compound & symmetry & case & method & remark & result \\
\hline
alpha-cristobalite SiO$_{2}$ (101) surface, single silanol coverage 4.9 /nm² & - & reaction O-H* + V(NMe2)4 → O-V(NMe2)3* + HNMe2 (first ligand exchange), 1.63 nm² cell & HSE06-D3(BJ)//r²SCAN+rVV10 & r2SCAN+rVV10 missed its lab check on barriers; a lower path may exist & activation energy with respect to the adsorbed reactant 0.11 eV; apparent barrier referenced to separated reactants -0.88 eV; reverse reaction barrier relative to the adsorbed product state 0.32 eV; effective energy barrier including the desorption step (largest climb from any state to any later state) 0.11 eV \\
the gas-phase dissociative ionization e⁻ + ScEt2(NH2) → ScEt(NH2)⁺ (rearranged) + C2H5 + 2 e⁻ & - & - & PBE0-D3(BJ)//ωB97X-D3(BJ) & not checked against measurements & thermochemical threshold E$_{th}$(0 K) 8.21 eV \\
Ru$_{72}$W$_{18}$N$_{10}$ in amorphous form & - & melt-quenched & PBEsol & a learned potential made the glass & typical N–N nearest-neighbor distance 3.26 Å; typical nearest-neighbour distance from N to W 2.02 Å; typical nearest-neighbour distance from N to Ru 2.00 Å; typical W–W nearest-neighbor distance 2.98 Å; typical nearest-neighbour distance from W to Ru 2.54 Å; typical Ru–Ru nearest-neighbor distance 2.53 Å \\
a-In–Ga–Zn–O with cation ratio In:Ga:Zn = 4:1:1 & - & O atom (bonded to 3 In and 1 Zn at 2.08 to 2.43 Å), defect-free, quenched sample 7 & r²SCAN with semicore states & such values missed their lab check; a learned potential made the glass & ¹⁷O quadrupole coupling constant (C_Q) -3.95 MHz \\
Si(111) with one Si-Cl bond per outermost atom, of which 0.9 per nm² are converted to Si-F & - & recoil ejection of F from the surface, kick along the outward normal to the F atom, which has 1 F-Si bond to the surface and lies 0.46 Å below the highest atom, 1.15 nm² cell at 0 K & r²SCAN molecular dynamics & not checked against measurements & outward kinetic energy of escaped fluorine (estimated, 6.7 eV recoil) 0.13 eV; outward kinetic energy of escaped fluorine (estimated, 8.328 eV recoil) 2.07 eV \\
amorphous In-Ga-Zn oxide (In:Ga:Zn = 1:2:1) & - & nearest metal to an H on metal at an O vacancy holding one H (charge -1; with two electrons trapped on metals) & r²SCAN ΔSCF & not checked against measurements; a learned potential made the glass; without the cell's charged background, about 0.2 eV higher per unit of positive charge; some sites may ionize in a larger cell; some sites aren't minima in HSE06; some sites include a lasting rearrangement of the glass; most sites are probably less stable than at charge +1 & average Ga 2p chemical shift at 15 gallium sites from the mean gallium binding energy in the defect-free film -0.24 eV; ΔE$_{B}$(Ga 2p) relative to the Ga average in the defect-free film (minimum of 15 Ga sites) -0.77 eV; highest gallium 2p binding-energy shift among the 15 sites occupied by gallium, with that element's mean in the defect-free film taken as zero 0.27 eV; chemical shift of the Ga 2p binding energy with respect to its average in the defect-free film, averaged over the 9 Ga atoms bound to 3 O and 1 H -0.16 eV; chemical shift of the Ga 2p binding energy with respect to its average in the defect-free film, averaged over the 6 Ga atoms bound to 4 O and 1 H -0.35 eV \\
cubic RuAl & Pm-3m & pair of substitutional copper (replacing ruthenium) and interstitial nitrogen atoms, CsCl type structure, 108-site supercell, 2.18 Å apart, sharing 2 host neighbours, N beside 2 Al and 3 Ru & RPBE on rescaled r²SCAN geometries & not checked against measurements & E$_{bind}$ (> 0 attractive, < 0 repulsive) -0.204 eV \\
transition state of the gas-phase abstraction Ti(N(CH3)2)2Cl2 + OH → Ti(CH3NCH2)(N(CH3)2)Cl2 + H2O & - & doublet path & ωB97X-D3(BJ) & - & abs(ν$_{imag}$) 1469 cm⁻¹; bond length d_Ti–O of the additional bond between the two reacting species 2.00 Å; Ti-O Mayer bond order (extra bond between the reactants) 0.68; Σq_Hirshfeld (atoms of reactant 1) 0.09 e; total spin population on the atoms of the first reactant 0.93 \\
zinc blende GaP & F-43m & nickel interstitial, in the lowest form on its migration path & DD-r²SCAN & not checked against measurements & lowest principal elastic dipole moment at charge 0 (positive sign: defect expands the lattice) 2.5 eV; intermediate eigenvalue of the elastic dipole tensor in charge state 0 (positive for lattice expansion) 2.5 eV; P$_{1}$ in the 0 charge state (elastic dipole principal values ordered P$_{1}$ ≥ P$_{2}$ ≥ P$_{3}$, positive for dilatation of the crystal) 4.9 eV \\
Cu diffusion along the Σ13 (510)[001] symmetric tilt grain boundary in fcc Al & - & - & r²SCAN & this method missed its lab check & E$_{m}$(Cu_Al–V_Al) along [001] 0.87 eV; E$_{m}$(Cu_Al–V_Al) along [1-50] 1.44 eV; migration activation energy E$_{m}$ of interstitial(cy) Cu parallel to [001] 0.39 eV \\
O at an interstitial site in amorphous In-Ga-Zn oxide (In:Ga:Zn = 3:2:1 at. ratio) & - & mean over sites, Fermi level at the conduction band minimum, against ½O2 & HSE06 & a learned potential made the glass; not checked against measurements, and a related check on crystals missed & ΔE$_{f}$ (charge -2) -0.80 eV \\
aqueous scission of the indium–nitrogen bond in In(NH$_{2}$)$_{2}$(NH$_{3}$)-NHIn(NH$_{2}$)$_{2}$(NH$_{3}$) (a molecular model for InN) by HF in the presence of H$_{3}$O⁺ & - & 3 further explicit waters, etchant at 1 mol/L, its parts already together, a path on which the metal first binds the new group & PBE0-D3(BJ)/SMD//B3LYP-D4 & this method missed its lab check; the metal has fewer neighbors than in many solids, so may react far more easily than its film; the metal may hold too few waters; ωB97M-V's barriers on metals are below measured ones; forms with a further bridge, which can be much lower, were left out & free energy of activation ΔG$_{act}$ (25 °C, max. rise from reactants or any prior minimum) 79.5 kJ/mol; log₁₀(k$_{TST}$/s⁻¹) per bond (25 °C, [preassociated etchant] = 1 M) -1.1 \\